Computed values

Crystal	Space group	System	Method	Remark	Result
rutile GeO$_2$	-	vacancy-Si pair (VGe–SiGe), charge -2, spin 1, about C1 symmetry, nucleus: O with 2 Ge at 1.90 to 1.91 Å, with the most spin	PBEsol on HSE06 geometries	-	isotropic ¹⁷O hyperfine constant A$_{iso}$ -11.6 MHz; ¹⁷O anisotropic hfi parameter (A∥ − a)/2 -44.9 MHz; integrated spin magnetization in the atom's Voronoi volume 0.604 electrons
bixbyite In$_2$O$_3$	Ia-3	Zr-Mg pair (ZrIn–MgIn), defect charge +1, S = 1/2, In positions (6 × O, d$_{avg}$ = 2.18 Å) and (6 × O, d$_{avg}$ = 2.19 Å), ~C1 point symmetry	DD-PBE0 on HSE06 geometries	-	spin population summed over all In atoms -0.03 electrons; spin population summed over all Mg atoms 0.00 electrons; spin population summed over all O atoms 1.03 electrons; spin population summed over all Zr atoms 0.00 electrons
nitrogen on the oxygen site near the interface of a-Al$_2$O$_3$ on a-InGa$_3$Zn$_2$O$_8$	-	6.3 Å from interface 1 in a-InGa$_3$Zn$_2$O$_8$, coordinated by 1 Ga, 2 In and 1 Zn	DFT-HSE06	one site in one model; a metastable level; the glass itself may hold the carrier; includes a wider rearrangement of the stack; a lower state of another sort isn't counted; not converged with the cell's size; an unsure charge correction; this method missed its lab check	(+4/+3) charge transition level above the a-Al$_2$O$_3$ VBM 1.93 eV; separation between the amorphous Al$_2$O$_3$ conduction-band edge and the +4/+3 trap level, E$_C$ − E$_t$ 3.51 eV
Co	Fm-3m	freestanding 2.94-nm-thick (100)-oriented thin film, 17-layer slab	DFT-PBEsol	-	relaxed d_1,2 (top layer = 1) 1.663 Å; relaxed d_2,3 (top layer = 1) 1.757 Å; relaxed d_3,4 (top layer = 1) 1.725 Å
aqueous Zr-O scission with HF$_2$⁻ as the etching species (Zr(OH)F$_2$-OZr(OH)$_3$ cluster for ZrO$_2$)	-	extra explicit waters: 3, etchant: 1 M, path: new group binds to the metal first	ωB97M-V/SMD//B3LYP-D4	this method missed its lab check; the change with temperature is unreliable; the metal has fewer neighbors than in many solids, so may react far more easily than its film; the metal may hold too few waters; ωB97M-V's barriers on metals are below measured ones; forms with a further bridge, which can be much lower, were left out	Gibbs free energy barrier at 80 °C (largest rise from the reactants or any preceding minimum) 46.1 kJ/mol; lg(k/s⁻¹) per bond from Eyring theory at 80 °C and c(etchant) = 1 mol/L 6.0
fluorine-terminated m-ZrO$_2$(-111) with a F surface density of 18.0 nm⁻²	-	reaction Zr(CH3)3* + F* → Zr vacancy + ZrF(CH3)3(g) at a top Zr atom (originally bonded to 6 F; already out on the surface, 6.4 Å from its lattice site), on a reconstructed surface, cell area 1.33 nm²	ωB97M-V//r²SCAN+rVV10	not checked against measurements; the last uptake includes an O atom's return to its site; the surface has many rebuilt forms, and lower ones may exist; the surface is metastable, as it has a lower form	desorption energy (E$_{des}$) of the etch product 2.36 eV
solid Co(C12H28NP2Se2)2 (C12H28NP2Se2 has SMILES CC(C)P(=[Se])(N=P([Se-])(C(C)C)C(C)C)C(C)C)	-	molecular crystal in the P-1 structure, primitive cell of 2 formula units	rev-vdW-DF2	-	mean Co–Se bond distance 2.394 Å; shortest intermolecular C···C distance 3.22 Å; closest intermolecular C···H contact 2.71 Å; shortest intermolecular H···H distance 2.20 Å
amorphous In-Ga-Zn oxide (In:Ga:Zn = 3:2:1)	-	In atom (with a share of the trapped electrons; neighbours O at 2.15, 2.21 and 2.22 Å; nearest metal Ga at 2.69 Å; 3.52 Å from the defect) at interstitial H (charge -1; as a hydroxyl; nearest metals Ga at 2.6 Å, Ga at 2.6 Å, In at 2.6 Å, Ga at 2.6 Å and In at 2.7 Å)	DFT-r2SCAN	such values missed their lab check, which had only other elements; a learned potential made the glass; it may ionize in a larger cell; metals trap two of the electrons, and in HSE06 such forms are almost never as stable as charge +1	quadrupole coupling constant C_Q of ¹¹⁵In -203 MHz; η (EFG) 0.63
zinc-blende GaP	F-43m	Te on P's site next to a vacancy of Ga, charge -1, spin 1/2, about Cs symmetry, nucleus: P with 4 Ga at 2.36 to 2.38 Å, 3.79 Å from the atom with the most spin	r²SCAN on HSE06 geometries	the isotropic part lacks core polarization	isotropic component of the phosphorus-31 hyperfine tensor 45.0 MHz; b(³¹P) (A∥ = a + 2b) 15.5 MHz
atomic-Zr-covered Al-terminated D023-ZrAl$_3$(110) surface	-	cell cross-section 1.47 nm^2	optB88-vdW//rev-vdW-DF2	not checked against measurements; lies above a mixture of thinner and denser layers in rev-vdW-DF2	adlayer formation energy per adsorbate at 2.7/nm², with bulk Zr as the reference state 0.41 eV; adlayer formation energy per adsorbate at 4.1/nm², with bulk Zr as the reference state 0.30 eV; adlayer formation energy per adsorbate at 5.4/nm², with bulk Zr as the reference state 0.27 eV; adlayer formation energy per adsorbate at 6.8/nm², with bulk Zr as the reference state 0.25 eV; adlayer formation energy per adsorbate at 8.2/nm², with bulk Zr as the reference state 0.17 eV
gaseous Co(CO)2(NO)(py)	-	name: dicarbonyl(nitrosyl)(pyridine)cobalt	binary-encounter-Bethe (BEB) theory on G0W0 levels//ωB97X-D3(BJ)	not checked against measurements; spin-contaminated	Maxwell-averaged electron ionisation rate coefficient ⟨σv⟩ at T$_e$ = 2 eV 1e-15 m³/s; Maxwell-averaged electron ionisation rate coefficient ⟨σv⟩ at T$_e$ = 3 eV 6.1e-15 m³/s; Maxwell-averaged electron ionisation rate coefficient ⟨σv⟩ at T$_e$ = 5 eV 3.4e-14 m³/s; Maxwell-averaged electron ionisation rate coefficient ⟨σv⟩ at T$_e$ = 10 eV 1.7e-13 m³/s
zinc-blende InP	-	P-site Si (SiP), charge 0, spin 1/2, about Cs symmetry, nucleus: In with 1 Si at 2.55 Å and 3 P at 2.57 Å, 2.55 Å from the atom with the most spin	PBEsol on HSE06 geometries	sensitive to the k-mesh	integrated spin magnetization in the atom's Voronoi volume 0.001 electrons
clean Rh(111)	-	band of the umbrella of CH3 bonded to three Rh (one mode per cell) at the reacting site after the step InMe3 → InMe2* + Me*, supercell cross-section 1.0 nm²	rev-vdW-DF2	such values missed their lab check in r2SCAN+rVV10; the product may have lower forms	ω$_{harm}$ 1160 cm^-1
3C-CSi	F-43m	Si-site Co (CoSi), total spin moment of 0 μB in the +1 charge state and 1 μB in the 0 charge state	DD-r²SCAN	a lower electronic state was found; such values missed their lab check	Franck–Condon shift d$_{FC}$ in charge state +1, from the geometry of charge state 0 0.43 eV; mean number of phonons emitted (Huang–Rhys factor) on relaxing in charge state +1 from the charge 0 geometry 6.0; effective phonon frequency ħΩ for charge state +1 in the +1/0 configuration coordinate diagram 65 meV; Franck–Condon shift d$_{FC}$ in charge state 0, from the geometry of charge state +1 0.41 eV; mean number of phonons emitted (Huang–Rhys factor) on relaxing in charge state 0 from the charge +1 geometry 6.0; effective phonon frequency ħΩ for charge state 0 in the +1/0 configuration coordinate diagram 62 meV
breaking of the Zr-O bond in a cluster model of ZrO$_2$, Zr(OH)$_3$-OZr(OH)$_3$, by aqueous H$_2$O$_2$ along a pathway that preserves the latter's O-O bond	-	extra explicit waters: 3, etchant: 1 M, path: new group binds to the metal first	LC-ωPBE-D3(BJ)/SMD//B3LYP-D4	this method missed its lab check; includes the metal's uptake of water; the metal may hold too few waters; forms with a further bridge, which can be much lower, were left out	ΔG of the reactant complex vs. separated reactants (25 °C) -62.7 kJ/mol; relative Gibbs energy of TS1 (Zr-O formation, 25 °C, separated reactants taken as zero) -49.4 kJ/mol; Gibbs free energy of the first intermediate (bond intact, new non-water ligand on the metal) relative to the separated reactants at 25 °C -71.2 kJ/mol; ΔG‡(TS2, H transfer) measured from the separated reactants at 25 °C -71.4 kJ/mol; Gibbs energy of the 2nd intermediate with respect to the infinitely separated reactants at 25 °C (bond retained, new group other than water coordinated to the metal) -97.4 kJ/mol; Gibbs energy of the third transition state relative to the separated reactants (Zr-O forms, Zr-O breaks and H transfer, 25 °C) -43.8 kJ/mol
InGaZnO$_4$ (amorphous, 6.9 surface OH per nm²)	-	N atom (bonded to 2 C and Hf, and to Ga of the surface) of intact adsorbed Hf(NEtMe)4, surface coverage 0.43 nm⁻²	PBEsol ΔSCF on r²SCAN+rVV10 geometries	not checked against measurements; one small patch, and a learned potential made the glass; the surface is metastable, as it has a lower form; at best metastable, as a reacted form is lower	N 1s binding energy shift vs. N bound to 2 C and Hf in gaseous TEMAH 0.45 eV
O vacancy with added F near the interface of Al$_2$O$_3$ on InP(001) terminated by In	-	0.1 Å into the amorphous Al2O3 from interface 1, the upper cation-terminated (001) face of InP against Al2O3	TASK	one site in one model; includes a wider rearrangement of the stack; the same calculation in HSE06 missed its lab check	(+1/0) charge transition level above the VBM of InP 1.11 eV
chlorinated α-Al2O3(0001), with 5.1 terminal Cl and 5.1 bridging OH per nm²	-	reaction O-H* + Ti(OiPr)4 → O-Ti(OiPr)3* + iPrOH (first ligand exchange), 1.37 nm² cell	r²SCAN+rVV10	the saddle covers only a later part of the step	ZPE correction to the forward barrier from an intermediate -0.06 eV; zero-point energy correction to the transition-state energy relative to the separated reactants -0.05 eV
gaseous InMe2(iPr)	-	name: isopropyldimethylindium	binary-encounter-Bethe (BEB) theory on G0W0 levels//ωB97X-D3(BJ)	not checked against measurements	electron-impact TICS at 10 eV 0.413 Å²; electron-impact TICS at 12 eV 1.12 Å²; electron-impact TICS at 15 eV 3.34 Å²; electron-impact TICS at 20 eV 8.03 Å²; electron-impact TICS at 30 eV 14.6 Å²; electron-impact TICS at 50 eV 19.7 Å²
polar orthorhombic HfO$_2$	Pca2$_1$	H-Ta pair ($\mathrm{H_{i}}$–$\mathrm{Ta_{Hf}}$), charge 0, C1 symmetry, local vibrational mode: the 3rd highest of 3	DFT-r2SCAN	-	harmonic frequency shift on replacing the defect's hydrogen with deuterium -323.3 cm^-1; H/D wavenumber ratio in the harmonic approximation on deuteration of the defect 1.362
A-type La$_2$O$_3$	-	La-site Sn (SnLa), spin-1/2 defect with charge 0 in a roughly C_3v configuration	PBEsol on HSE06 geometries	this charge is never the stable one	spin population summed over all La atoms 0.07 electrons; spin population summed over all O atoms 0.54 electrons; spin population summed over all Sn atoms 0.39 electrons
the product complex of the gas-phase ligand exchange Hf(N(CH3)2)4 + SiH(CH3)3 → HfH(N(CH3)2)3 + Si(CH3)3(N(CH3)2)	-	singlet	r²SCAN-D4//ωB97X-D3(BJ)	not checked against measurements	H$_{rel}$ (298 K, separated reactants as zero) 5.5 kJ/mol
the gas-phase protolysis TaBr3I2 + HI → TaBr2I3 + HBr	-	-	ωB97X-D3(BJ)	-	internuclear separation of the reacting Ta–Br bond in the first reactant 2.42 Å; BO_Mayer(Ta–Br) of the reacting bond in reactant 1 1.21; q$_{Hirshfeld}$(Ta) in the first reactant 0.42 e; length of the hydrogen–iodine bond that reacts in the second reactant 1.61 Å; Mayer bond order (MBO) of the reactive H–I bond in the second reactant 0.99
gas-phase protolysis ScCp3 + CH3OH → Sc(CH3O)Cp2 + CpH	-	-	ωB97M-V//ωB97X-D3(BJ)	this method missed its lab check on transition metals' reaction enthalpies	reaction enthalpy ΔH$_r$ (298 K) -43.9 kJ/mol; free enthalpy of reaction Δ$_r$G at 100 °C and 1 bar -58.2 kJ/mol; free enthalpy of reaction Δ$_r$G at 200 °C and 1 bar -61.3 kJ/mol; free enthalpy of reaction Δ$_r$G at 300 °C and 1 bar -64.2 kJ/mol; free enthalpy of reaction Δ$_r$G at 400 °C and 1 bar -67.0 kJ/mol
gaseous TaCl2I	-	name: dichloroiodotantalum	G0W0@ωB97X-D3(BJ)//ωB97X-D3(BJ)	not checked against measurements; a ground state's spin is unsure	vertical ionization energy from occupied level 1 (counted from the HOMO, degenerate levels as one) 7.4 eV; vertical ionization energy from occupied level 2 (counted from the HOMO, degenerate levels as one) 8.6 eV; vertical ionization energy from occupied level 3 (counted from the HOMO, degenerate levels as one) 10.2 eV; vertical ionization energy from occupied level 4 (counted from the HOMO, degenerate levels as one) 10.7 eV; vertical ionization energy from occupied level 5 (counted from the HOMO, degenerate levels as one) 11.4 eV; vertical ionization energy from occupied level 6 (counted from the HOMO, degenerate levels as one) 12.7 eV
thermal ALD of Ir on Ir(100) from Ir(C2H4)2Cp, then O2, then H2	-	doses: 10 Pa for 2 s then 100 Pa for 10 s then 100 Pa for 10 s, with 5 s purges	a mean-field microkinetic model on r²SCAN+rVV10//rev-vdW-DF2 (worse than guessing on published processes)	this model missed its lab check; the model has no sink for the precursor's carbon, so any that stays limits growth; no sign that the precursor is stable	maximum ALD window temperature in a 50–400 °C scan 400 °C
the reaction SiH2I2* → SiH2I* + I* on Si-terminated tetragonal MoSi2(112) precovered with 2.4 (CH3)3CN per nm²	-	1.65 nm² cell	optB88-vdW//rev-vdW-DF2	the same calculation in rev-vdW-DF2 missed its lab check on clean surfaces' barriers; the clean surface's cell may differ in width	ΔE$_{TS}$ relative to the clean surface (gas-phase reference for both) 0.43 eV
Ni(CH3N(CH3)CH2C(CH3)O)(dmap) adsorbed on Al-terminated NiAl(100)	-	dmap: 1-dimethylamino-2-propoxide	RPBE//rev-vdW-DF2	the same calculation in rev-vdW-DF2 missed its lab check; close to its periodic image, so may depend on the cell's size	formation energy referenced to solid Ni and gas-phase CH$_4$, H$_2$O, NH$_3$ and H$_2$ 9.67 eV
electron-induced gas-phase heterolytic cleavage of BCl$_2$(NiPr$_2$) to BCl$_2$⁻ and NiPr$_2$⁺ with rearrangement of the cation	-	-	ωB97M-V//ωB97X-D3(BJ)	not checked against measurements	thermodynamic threshold energy at 0 K 8.46 eV
Hf	P6$_3$/mmc	B at a vacancy trap site, relative to the vacancy-free host, B adjacent to 6 Hf, B$_2$H$_6$ as B source and H$_2$ as by-product	r²SCAN+rVV10 on rescaled r²SCAN geometries	not checked against measurements; a site further from the vacancy may bind it more	dissolution energy neglecting zero-point vibrations 2.11 eV; E$_{sol}$ incl. r2SCAN ZPE 1.78 eV
Pbcn TiO$_2$ (110) slab model (α-PbO$_2$ prototype, 4 cation layers, no substrate)	-	indexing cell 4.5 Å × 5.5 Å × 4.9 Å, H$_2$O uptake of 2 per 35 Å² per side	r²SCAN on r²SCAN+rVV10 geometries	the same calculation in r2SCAN+rVV10 missed its lab check	surface energy (mean of both faces, relative to the crystal and free H2O at 0 K) -0.15 J/m²; average adsorption energy E$_{ads}$ per H$_2$O molecule, referenced to the clean slab (negative if favourable) -1.430 eV
Mo/o-Hf$_{0.5}$Zr$_{0.5}$O$_2$/Mo stack in short circuit ((001)-oriented Pca2_1 film, (110)-oriented metal)	-	8 cation planes thick, ordered alloy, bcc Mo strained to fit the film, abrupt single-domain model, polarization counted from cubic fluorite, with 1 O removed for each outermost cation at its top interface, at the bottom electrode	r²SCAN+rVV10	this method missed its lab check; includes any change in the interface's bonding	Δφ$_{Bn}$ on switching P from pointing toward the electrode to pointing away from it -0.23 eV; effective screening length λ$_{eff}$ -0.021 Å